First-principles data

ωB97X-D3(BJ) run on gas-phase adduct of W(NH2)3F3 with NH3 preceding protonolysis to W(NH2)4F2 and HF, S = 0 finished: W-F distance (bond that the reaction breaks) = 1.95 Å, W-F Mayer bond order (bond that the reaction breaks) = 0.82, H-N distance (bond that the reaction breaks) = 1.01 Å, H-N Mayer bond order (bond that the reaction breaks) = 0.96, W-N distance (bond that the reaction forms) = 2.32 Å, W-N Mayer bond order (bond that the reaction forms) = 0.45
ωB97X-D3(BJ) run on post-reaction complex of the ligand exchange W(CH3)3F3 + Al(CH3)3 → W(CH3)4F2 + Al(CH3)2F in the gas phase, S = 0 finished: W-F distance (bond that the reaction breaks) = 2.20 Å, W-F Mayer bond order (bond that the reaction breaks) = 0.33, Al-C distance (bond that the reaction breaks) = 3.37 Å, Al-C Mayer bond order (bond that the reaction breaks) = 0.00, W-C distance (bond that the reaction forms) = 2.11 Å, W-C Mayer bond order (bond that the reaction forms) = 1.21
ωB97X-V run on post-reaction complex of the ligand exchange WH2(O)F2 + AlH3 → WH3(O)F + AlH2F in the gas phase, S = 0 finished: W-F distance (bond that the reaction breaks) = 3.89 Å, W-F Mayer bond order (bond that the reaction breaks) = 0.00, Al-H distance (bond that the reaction breaks) = 3.66 Å, Al-H Mayer bond order (bond that the reaction breaks) = 0.00, W-H distance (bond that the reaction forms) = 1.69 Å, W-H Mayer bond order (bond that the reaction forms) = 0.93
ωB97X-D3(BJ) run on protolytic elimination of HF from WOF3I + HI to form WOF2I2 in the gas phase finished: W-F distance (reacting bond in the first reactant) = 1.85 Å, W-F Mayer bond order (reacting bond in the first reactant) = 1.02, Hirshfeld charge on the W in the first reactant = 0.86 e, H-I distance (reacting bond in the second reactant) = 1.61 Å, H-I Mayer bond order (reacting bond in the second reactant) = 0.99
ωB97X-D3(BJ) run on WOF3 + SiCl3F abstraction channel of the gas-phase WOF4 + SiCl3 reaction finished: W-F distance (reacting bond in the first reactant) = 1.85 Å, W-F Mayer bond order (reacting bond in the first reactant) = 1.02, Hirshfeld charge on the W in the first reactant = 1.01 e